Crystal	System	Method	Remark	Result
CH3C(CH2)(CH3)N on the Al-terminated (110) surface of Al3Ta	-	rev-vdW-DF2	-	net Bader charge of the adsorbate -2.20 e; ΔΦ upon adsorption (1 adsorbate per 1.4 nm²) -0.10 eV; upper end of the adsorbate's harmonic vibrational spectrum 3006 cm⁻¹
CoCp adsorbed on Co/Si-terminated CoSi(100) precovered with 13.7 Si per nm²	1.17 nm² cell	rev-vdW-DF2	-	net Bader charge of the adsorbate -0.26 e; adsorption-induced work function shift Δφ -0.56 eV; upper end of the adsorbate's harmonic vibrational spectrum 3150 cm⁻¹
tBuCOOH adsorbed on TiN(111), with a full layer of NH in the places of the next N	adsorbed as the whole molecule, 1.08 per square nanometre	r2SCAN+rVV10	an idealized termination	net Bader charge of the adsorbate -0.04 e; ΔWF on adsorption 0.11 eV
ethanol/Ir(111) adsorption system with a clean substrate surface	adsorbed as the whole molecule, 0.98 per square nanometre	r2SCAN+rVV10	-	net Bader charge of the adsorbate 0.09 e; ΔWF on adsorption -1.01 eV
CH2OH adsorbed on Rh(111) precovered with 6.0 CO per nm²	1.01 nm² cell	rev-vdW-DF2	-	net Bader charge of the adsorbate 0.04 e; adsorption-induced work function shift Δφ -0.44 eV; upper end of the adsorbate's harmonic vibrational spectrum 3401 cm⁻¹
CCHCCHCHCC adsorbed on the Ru (10-11) facet	-	rev-vdW-DF2	-	net Bader charge of the adsorbate -1.54 e; ΔΦ upon adsorption (1 adsorbate per 0.93 nm²) -0.65 eV; upper end of the adsorbate's harmonic vibrational spectrum 3033 cm⁻¹
HNMe2 adsorbed on GaN(0001), with NH2 on three in four of the top Ga atoms and NH3 on the rest	adsorbed as the whole molecule, 0.95 per square nanometre	r2SCAN+rVV10	the slab has an unscreened polarization field	net Bader charge of the adsorbate 0.03 e; change in vacuum level on adsorption -0.45 eV
GaEt3 adsorbed on bare CoSi2(111), ending in a Si-Co-Si trilayer	adsorbed as the whole molecule, 0.91 per square nanometre	r2SCAN+rVV10	at best metastable, as a reacted form is lower in r2SCAN+rVV10	net Bader charge of the adsorbate -0.10 e; ΔWF on adsorption -0.10 eV
SiBrCl adsorbed on Si-terminated ZrSi2(021) (axes c < a < b)	-	rev-vdW-DF2	some starts fell apart, so it may be short-lived	net Bader charge of the adsorbate -0.27 e; ΔΦ upon adsorption (1 adsorbate per 0.92 nm²) 0.18 eV; upper end of the adsorbate's harmonic vibrational spectrum 487 cm⁻¹
HCHO adsorbed on a free monolayer of MoS2	coverage 0.72 per nm², intact	r2SCAN+rVV10	-	net Bader charge of the adsorbate -0.02 e; change in vacuum level on adsorption -0.04 eV
Zr(NEtMe)4 adsorbed on amorphous Si3N4 with 4.3 NH2 and 4.3 NH per nm²	adsorbed as the whole molecule, 0.43 per square nanometre	r2SCAN+rVV10	one small patch, and a learned potential made the glass; the surface is metastable, as it has a lower form; a bond of the surface opens	net Bader charge of the adsorbate -0.04 e; change in vacuum level on adsorption -0.09 eV
CH3CH2C(O)CCCHCHCH adsorbed on Mo(321)	-	rev-vdW-DF2	-	net Bader charge of the adsorbate -2.66 e; ΔΦ upon adsorption (1 adsorbate per 1.11 nm²) -0.40 eV; upper end of the adsorbate's harmonic vibrational spectrum 3028 cm⁻¹
InCl3/β-Ga2O3(010) (clean surface)	adsorbed as the whole molecule, 0.73 per square nanometre	r2SCAN+rVV10	partly dissociated, with a bond stretched by over 18%; the surface is metastable, as it has a lower form; a bond of the surface opens	net Bader charge of the adsorbate 0.08 e; change in vacuum level on adsorption 0.14 eV
atomic F adsorbed on hydroxylated anatase TiO2(001), with 4.7 terminal OH per nm²	coverage of 0.78 nm⁻²	r2SCAN+rVV10	the real surface's reconstruction is left out	net Bader charge of the adsorbate -0.74 e; change in vacuum level on adsorption 0.03 eV; adsorbate spin magnetic moment from Hirshfeld partitioning (absolute value) 0.00 Bohr magnetons
BEt3 adsorbed on bare Cu(111)	adsorbed as the whole molecule, 1.14 per square nanometre	r2SCAN+rVV10	-	net Bader charge of the adsorbate -0.09 e; ΔWF on adsorption -0.67 eV
Al(C2H5) adsorbed on Al/Rh-terminated RhAl(110)	-	rev-vdW-DF2	-	net Bader charge of the adsorbate 1.07 e; ΔΦ upon adsorption (1 adsorbate per 1.01 nm²) -0.35 eV; upper end of the adsorbate's harmonic vibrational spectrum 2992 cm⁻¹
ScCl on Al/Sc-terminated Al3Sc(111) with 13.8 preadsorbed Al atoms/nm²	lateral cell area: 1.16 nm²	rev-vdW-DF2	-	net Bader charge of the adsorbate 0.75 e; adsorption-induced work function shift Δφ 0.54 eV; upper end of the adsorbate's harmonic vibrational spectrum 420 cm⁻¹
EtOH adsorbed on bare RuO2(110)	adsorbed as the whole molecule, 0.85 per square nanometre	r2SCAN+rVV10	the slab's magnetism is unchecked; the slab's magnetism is probably much exaggerated	net Bader charge of the adsorbate 0.15 e; ΔWF on adsorption -0.74 eV; adsorbate spin magnetic moment from Hirshfeld partitioning (absolute value) 0.01 Bohr magnetons
SiBrI adsorbed on Si-terminated C54-TiSi2(111)	-	rev-vdW-DF2	some starts fell apart, so it may be short-lived	net Bader charge of the adsorbate -0.30 e; ΔΦ upon adsorption (1 adsorbate per 1.36 nm²) 0.17 eV; upper end of the adsorbate's harmonic vibrational spectrum 393 cm⁻¹
Ta(CH3NCH2)(N(CH3)2)/TaSi2(10-12) (Si-terminated)	-	rev-vdW-DF2	-	net Bader charge of the adsorbate -0.18 e; ΔΦ upon adsorption (1 adsorbate per 1.53 nm²) -1.02 eV; upper end of the adsorbate's harmonic vibrational spectrum 3012 cm⁻¹
NH3 adsorbed on fluorinated monoclinic ZrO2(-111), with 18.0 F per nm²	coverage 0.75 per nm², intact	r2SCAN+rVV10	the surface is metastable, as it has a lower form; a bond of the surface opens	net Bader charge of the adsorbate 0.14 e; change in vacuum level on adsorption -0.51 eV
amorphous SiO2 bearing 4.1 OH per nm², with adsorbed HfCl4	adsorbed as the whole molecule, 0.69 per square nanometre	r2SCAN+rVV10	distant slab atoms move, so it may depend on the cell's size; one small patch, and a learned potential made the glass; the surface is metastable, as it has a lower form	net Bader charge of the adsorbate -0.04 e; change in vacuum level on adsorption 0.83 eV
C2F4 adsorbed on the hydroxylated (0001) surface of α-Al2O3, with 15.3 bridging OH groups per nm²	adsorbed as the whole molecule, 0.73 per square nanometre	r2SCAN+rVV10	-	net Bader charge of the adsorbate -0.03 e; change in vacuum level on adsorption 0.21 eV
MeOH adsorbed on bare MgO(100)	coverage 0.71 per nm², intact	r2SCAN+rVV10	-	net Bader charge of the adsorbate -0.08 e; change in vacuum level on adsorption -0.08 eV